DFT results

Crystal  Symmetry  System  Theory  Remark  Result  lab value
CaCrO4  I41/amd  -  DFT (r2SCAN)  -  band gap temperature coefficient near 300 K at fixed lattice (r2SCAN phonons) -0.734 meV/K  -
ordered Hf0.5Zr0.5O2  P2_1  -  DFT (r2SCAN)  -  modulus of rigidity 112 GPa; Young's modulus 287 GPa  -
SrCd11Zn4S16  I-42m  -  r²SCANh  -  calculated bandgap energy 2.40 eV  -
Ag7Cd16Ga9S32  Cm  no spin  r²SCANh  -  cell volume per atom 23.6 Å3/atom  -
Cu2BeGeTe4  I-4  -  r²SCAN+rVV10  -  magnetic moment 0.00 μ_B/atom  -
β-GaSe  P63/mmc  -  optB86b-vdW  -  barrier height for layer gliding 1.34 meV/Å²; interlayer sliding barrier (at the harder gap if there are two) 1.34 meV/Å²  -
LiTi2Cl6  P-31m  (0001) face  r²SCAN+rVV10  -  IP 5.21 eV  -
ordered ZnSnAs1.5P0.5  C2  (101) face  DFT (r2SCAN)  -  surface formation energy 0.74 J/m^2  -
chalcopyrite BeGeAs2  -  -  optB86b-vdW  -  heat of formation -0.19 eV atom⁻¹  -
gadolinium gallium garnet (Gd3Ga5O12)  -  -  BEEF-vdW  -  heat of formation -2.51 eV atom⁻¹  -
Ca7FePt24O48  Cmmm  -  DFT (r2SCAN)  -  theoretical density 10.18 g/cm^3; energy relative to competing phases 7 meV per atom; energy of cohesion 4.84 eV atom⁻¹  -
Hf2Pd2In  P4/mbm  (310) face  DFT (r2SCAN)  -  work function Φ 4.21 eV  -
Sc2Ti2O7  C2/m  neutral O vacancy  r²SCAN with the RPA's correction  -  RPA-corrected oxygen vacancy formation energy 5.81 eV  -
KMgP  P4/nmm  (001) surface  band alignment (HSE06, as a correction to r²SCAN+rVV10)  -  band-edge margin for hydrogen production at pH 7 with the HSE06 hybrid functional 4.72 eV; HSE06 driving force for water oxidation at pH 7 -3.06 eV; lesser of the H₂ and O₂ evolution margins in neutral water at the lowest-energy facet with the HSE06 hybrid functional -3.06 eV  -
CdGaPS  Pca2_1  -  DFT (r2SCAN)  -  cell volume per atom 22.6 Å3/atom  -
TmPd15In4  P4/mmm  -  DFT (r2SCAN)  -  heat of formation -0.57 eV atom⁻¹  -
MnCoAl2  P4/mmm  (110) surface, slab: large  DFT (r2SCAN)  -  ΔE_Cl* (r2SCAN) -1.25 eV  -
ZrCu  Cm  -  DFT (r2SCAN)  -  cell volume per atom 17.4 Å3/atom  -
C40 NbSi2  P6_422  (22-43) face  DFT (r2SCAN)  -  work function Φ 4.40 eV  NbSi2 (P6222): work function 4.34 eV
Ti2PdCu2  P4/nmm  -  DFT (r2SCAN)  -  B0 158 GPa  -
Mg3Ni4Si4  Immm  -  DFT (r2SCAN)  -  calculated bandgap energy 0.00 eV  -
Ba3PtO4  P4/mbm  -  r²SCAN+rVV10  -  cell volume per atom 18.7 Å3/atom  -
Sr2Pb  Pnma  -  r²SCAN+rVV10  -  theoretical density 5.52 g/cm^3; energy relative to competing phases -81 meV per atom; energy of cohesion 3.04 eV atom⁻¹  -
La9Ni5O19  Fmm2  -  DFT (r2SCAN)  -  cell volume per atom 14.2 Å3/atom  -
DyHf4N6  Cmcm  neutral N vacancy, N-rich  DFT (r2SCAN)  -  formation energy E_f 4.33 eV  -
EuPb  P4/mmm  (110) surface  DFT (r2SCAN)  -  r2SCAN molecular adsorption energy of NH3 -0.78 eV  -
CaPrAlO4  I4mm  -  DFT (r2SCAN)  4f moments left out  magnetic moment 0.00 μ_B/atom  -
Ga4GeS4  Pa-3  (111) surface  DFT (r2SCAN)  may be polar  surface formation energy 0.77 J/m^2  -
ordered Mn5Sn1.5Ge1.5  P-62m  (0001) face  DFT (r2SCAN)  -  surface formation energy 0.79 J/m^2  -
Y4C2Se  R-3m  -  rev-vdW-DF2  -  barrier height for layer gliding 8.72 meV/Å²; interlayer sliding barrier (at the harder gap if there are two) 8.72 meV/Å²  -
ScAl2Ge2  P-3m1  -  DFT-PBEsol  -  B0 80 GPa  -
Ga2GeSe  I-42d  start: r²SCAN  G₀W₀@r²SCAN  -  smallest direct energy gap from single-shot GW with r²SCAN orbitals and eigenvalues 1.33 eV; G₀W₀/r²SCAN gap difference Eg(direct) − Eg(fundamental) 0.00 eV  -